{"compound": "ordered AlP₀.₂₅As₀.₇₅", "space_group": "P-43m", "method": "PET-OMat-S (machine-learned potential)", "bulk modulus [GPa]": 71}
{"compound": "lithium gold selenide (LiAuSe)", "space_group": "P6₃/mmc", "method": "DFT-PBEsol", "formation energy [eV per atom]": -0.48}
{"compound": "magnesium osmium hydride (Mg₂OsH₆)", "space_group": "Fm-3m", "system": "(111) biaxial strain, ε = +2%", "method": "DFT-PBEsol", "lattice constant a [Å]": 6.678, "density [g/cm³]": 5.466, "mean distance to the nearest neighbour [Å]": 1.839, "shortest distance from H to its first shell of neighbours [Å]": 1.698, "longest distance from H to its first shell of neighbours [Å]": 1.698, "strain normal to the (111) plane [%]": -1.087, "expt.": "unstrained Mg2OsH6 (K2PtCl6 type, Fm-3m): a = 6.683 Å (powder, X-ray and neutron diffraction)"}
{"compound": "mercury manganese sulfide (HgMnS₂)", "space_group": "Cm", "system": "ε_biax = -2.4% in the (001) plane, all other strains zero", "method": "DFT-PBE", "mean distance to the nearest neighbour [Å]": 2.393, "shortest distance from S to its first shell of neighbours [Å]": 2.343, "longest distance from S to its first shell of neighbours [Å]": 2.554}
{"compound": "lanthanum manganese iron oxide (La₂MnFeO₆)", "space_group": "R-3", "method": "PET-OMat-S (machine-learned potential)", "remark": "without LO-TO splitting", "highest zone-center phonon [cm⁻¹]": 565}
{"compound": "CaVSi2O7", "space_group": "Cmcm", "method": "DFT-r2SCAN", "largest spin moment on one atom [μB]": 1.050}
{"compound": "ordered Ga₀.₅Al₀.₅P", "space_group": "P-4m2", "system": "ε_biax = +1% in the (001) plane, all other strains zero", "method": "DFT-PBE", "lowest optical phonon at the zone centre (negative if imaginary) [cm⁻¹]": 126.5, "mean electronic relative permittivity": 9.455, "long-wavelength refractive index (mean over directions)": 3.075}
{"compound": "gallium monoselenide (GaSe)", "system": "2D sheet, -0.5% uniaxial strain along the shortest lattice vector", "method": "PET-MAD-S 1.6 (machine-learned potential)", "lowest optical phonon at the zone centre (negative if imaginary) [cm⁻¹]": 54.05}
{"compound": "lutetium orthotantalate (LuTaO₄)", "space_group": "P-4m2", "method": "DFT-PBE", "density [g/cm³]": 10.14, "mean distance to the nearest neighbour [Å]": 2.079, "lattice constant a [Å]": 3.570, "mean distance from the Lu site to its 4 nearest neighbours [Å]": 2.147, "expt.": "LuTaO4 (phase not stated): density = 9.75 g/cm³"}
{"compound": "potassium zinc oxide (K₂Zn₆O₇)", "space_group": "P4₂/mnm", "system": "(001) biaxial strain, ε = -2.4%", "method": "DFT-PBEsol", "electron effective mass [electron masses]": 0.23}
{"compound": "ScGaAl2N4", "space_group": "Pm", "system": "+3% biaxial strain in the (010) plane", "method": "DFT-PBEsol", "energy relative to the unstrained cell [meV/atom]": 21.69, "mean in-plane stress, positive in tension [GPa]": 9.906}
{"compound": "ordered Zr₀.₁₂₅Ti₀.₈₇₅Si", "space_group": "Pmmm", "method": "MACE-MPA-0 (machine-learned potential)", "remark": "without LO-TO splitting", "highest zone-center phonon [cm⁻¹]": 382}
{"compound": "corundum-type gallium sesquioxide", "system": "(0001) biaxial strain, ε = +1%", "method": "DFT-PBEsol", "lattice constant a [Å]": 5.056, "lattice constant c [Å]": 13.36, "density [g/cm³]": 6.316, "mean distance to the nearest neighbour [Å]": 1.942, "shortest distance from O to its first shell of neighbours [Å]": 1.942, "longest distance from O to its first shell of neighbours [Å]": 2.089, "expt.": "unstrained Ga2O3 (alpha, R-3c): density = 6.44 g/cm³; unstrained Ga2O3 (α (corundum), R-3c): a = 4.982, c = 13.433 Å"}
{"compound": "magnesium zinc oxide (MgZn₂O₃)", "space_group": "Imm2", "system": "uniaxially strained by +2.4% along [001], zero transverse strain", "method": "DFT-PBEsol", "lowest optical phonon at the zone centre (negative if imaginary) [cm⁻¹]": 119.8, "mean electronic relative permittivity": 4.218, "long-wavelength refractive index (mean over directions)": 2.054}
{"compound": "iron cobalt nickel boride (Fe₂CoNiB₄)", "space_group": "Pm", "method": "DFT-PBE", "magnetic moment [μB per atom]": 0.12}
{"compound": "Ti-Mo compound TiMo", "space_group": "Cmmm", "method": "PET-MAD-S 1.6 (machine-learned potential)", "energy relative to the Cmme structure [meV/atom]": -61.15}